tetragonal Y4CS3 in I4/mmm, tetragonal, point defect I_S (site 1 of 2), 1 in 12; DFT-PBEsol; substitution energy E_sub: 3.23 eV
hexagonal Cu11Al in P-62m, hexagonal, point defect Pd_Cu (site 4 of 4), 1 in 33; DFT-r2SCAN; substitution energy E_sub: -0.29 eV
L12 Ag3In, point defect Ge_Ag, 1 in 24; r²SCAN+D3(BJ) (remark: doubtful); substitution energy E_sub: 0.70 eV
cubic Sr2TiAlO6 in Fm-3m, cubic, point defect Ba_Sr, 1 in 8; DFT-PBEsol; substitution energy E_sub: 0.44 eV
hexagonal Mg2Pd3Sn3 in P6_3/mcm, hexagonal, point defect Pb_Mg, 1 in 8; rMS-RPBEl (remark: doubtful: it includes the strain energy of another functional's geometry); substitution energy E_sub: 1.47 eV
MgAg2SnTe4 in I-4, Ga substituting for Sn, 1 in 5; DFT (LDA) (remark: doubtful: it includes the strain energy of another functional's geometry); substitution energy E_sub: -0.28 eV
hexagonal Hf5Ge3 in P6_3/mcm, hexagonal, point defect Ni_Ge, 1 in 12; DFT-HSE06 (remark: doubtful); substitution energy E_sub: 1.51 eV
Sr3Zn2Sn4 in C2/m, Ge substituting for Sn (3-fold site), 1 in 12; PET-OMat-S (machine-learned potential); substitution energy E_sub: 0.17 eV
Heusler MnCo2Si in Fm-3m, Ir substituting for Co, 1 in 16; DFT-PBEsol; substitution energy E_sub: 0.30 eV
Au4Ag3Bi in Pmma, Cd substituting for Au (site 1 of 2), 1 in 16; PET-OMAD-S (machine-learned potential); substitution energy E_sub: -0.20 eV
cubic TiCu3S4 in P-43m, cubic, point defect Se_S, 1 in 16; SOGGA; substitution energy E_sub: 0.25 eV
tetragonal IrAl2O6 in P4_2/mnm, tetragonal, point defect Hg_Al, 1 in 8; OFR2 (remark: doubtful: it includes the strain energy of another functional's geometry); substitution energy E_sub: 8.77 eV